compound & system & theory & remark & result \\
\hline
perovskite (BaZrO$_{3}$)_8 cell with Zn occupying 1 and Nb occupying 2 of the Zr positions & lowest arrangement found, stress-free, space group P4/m, pseudocubic axes a ≤ b ≤ c & DFT (PBEsol) & the same calculation in PBEsol on the r2SCAN+rVV10 structure missed its lab check & ε$_{∞}$,aa 5.12; b-axis optical permittivity 5.08; optical-frequency dielectric constant for E ∥ c 5.08 \\
MeOH adsorbed on GaN(0001), with three F for every four top Ga atoms & coverage 0.95 per nm², intact & rev-vdW-DF2//r²SCAN+rVV10 & not checked against measurements; the slab has an unscreened polarization field; a bond of the surface opens & adsorption energy, negative when adsorption is favourable -1.73 eV \\
MgCp2 adsorbed on hydroxylated β-Ga2O3(010), with 5.8 terminal OH and 5.8 bridging OH per nm² & coverage 0.73 per nm², intact & r²SCAN+rVV10 & partly dissociated, with a bond stretched by over 18% & q$_{ads}$ (Bader, net) 0.21 e; vacuum energy level shift on adsorption 0.92 eV \\
AlN & P dopant on an Al site, net spin 1 μB at charge +1 and 0 μB at charge 0, in a metastable form at charge +1 & hybrid DFT (HSE06) & one charge is never the lowest (negative U) & ε(1+/0) − E$_{v}$ 3.16 eV; E$_{c}$ − ε(1+/0) 2.43 eV \\